Crystal  Symmetry  System  Method  Remark  Result
vanadium(IV) oxide (VO₂)  No. 139  -  MS2  -  density of states N(E) averaged over approximately E_F ± 0.4 eV 0.223 states/eV per atom; spin polarization around the Fermi energy 98.49 %; largest local spin magnetic moment μ_spin 1.125 μB
TiTa2WCo8  P3m1  -  revTPSS  -  density of states N(E) averaged over approximately E_F ± 0.4 eV 1.376 states/eV per atom; spin polarization around the Fermi energy -11.95 %; largest local spin magnetic moment μ_spin 0.936 μB
filled skutterudite EuOs₄Sb₁₂  -  uniaxial [111] strain of +3%  DFT (r2SCAN)  doubtful  density of states N(E) averaged over approximately E_F ± 0.4 eV 0.527 states/eV per atom; spin polarization around the Fermi energy 31.12 %
Hg₂Sb₂Te₅  No. 164  P-3m1 chemical order, 43% hetero-pairs  DFT (r2SCAN)  -  density of states N(E) averaged over approximately E_F ± 0.4 eV 0.397 states/eV per atom
WMo₃N₂  No. 8  under biaxial strain of -3% in the (001) plane  PW91  -  density of states N(E) averaged over approximately E_F ± 0.4 eV 0.554 states/eV per atom
Zr₃Si₃Sb₈  No. 174  -  DFT (PBEsol)  -  density of states N(E) averaged over approximately E_F ± 0.4 eV 0.618 states/eV per atom
Ta₂Mo₄CN₅  No. 156  under biaxial strain of +2% in the (0001) plane  DFT (LDA)  -  density of states N(E) averaged over approximately E_F ± 0.4 eV 0.408 states/eV per atom
Hf₃V₂Se₁₀  No. 164  under biaxial strain of +3% in the (0001) plane  PBE+D3(BJ)  doubtful  density of states N(E) averaged over approximately E_F ± 0.4 eV 0.591 states/eV per atom; largest local spin magnetic moment μ_spin 0.000 μB; ΔE vs. the undeformed cell 45.44 meV per atom; spin polarization around the Fermi energy 69.79 %
CoNiO2  P2/m  +2.4% biaxial strain in the (100) plane, other dimensions held  AM05  doubtful  density of states N(E) averaged over approximately E_F ± 0.4 eV 1.088 states/eV per atom
Nb₂CN  No. 74  uniaxial [100] strain of +0.5%  DFT (PBE)  doubtful  density of states N(E) averaged over approximately E_F ± 0.4 eV 0.439 states/eV per atom
RuNi₃Si₈  No. 65  -  DFT (r2SCAN)  -  density of states N(E) averaged over approximately E_F ± 0.4 eV 0.209 states/eV per atom
Pt₁₀In₂CS  No. 47  -  optB88-vdW  -  density of states N(E) averaged over approximately E_F ± 0.4 eV 0.396 states/eV per atom